Q: What does DD-RSH-CAM give for I incorporated on the S sublattice (I_S) in 3R-MoS2 [R3m] (on the 3a site with 3 Mo neighbours at a mean 2.40 Å) (remark: this method missed its lab check)?
A: The most positive stable charge state is 1 e and the lowest stable charge state q is -1 e.

Task: estimate the hybrid DFT (HSE06) result for Cr incorporated on the Ta sublattice (Cr_Ta) in Aurivillius-phase SrBi2Ta2O9 [Cmc2_1] (remark: a further charge may be stable; this method missed its lab check).
Answer: most positive stable charge state 1 e and lowest stable charge state q -2 e

Q: What does r2SCAN+rVV10 with HSE06 band edges give for Si on Mg's site in MgZnSe2 [P-4m2] (an ordered alloy) (remark: a further charge may be stable)?
A: The most positive stable charge state is 2 e and the lowest stable charge state q is 0.00 e.

Q: What does r2SCAN with HSE06 band edges give for interstitial O (O_i) in ordered Ga0.875Al0.125As [F-43m] (an ordered alloy) (remark: a lower state may be missing; a further charge may be stable; a charge may not be stable)?
A: The most positive stable charge state is 0.00 e and the lowest stable charge state q is -2 e.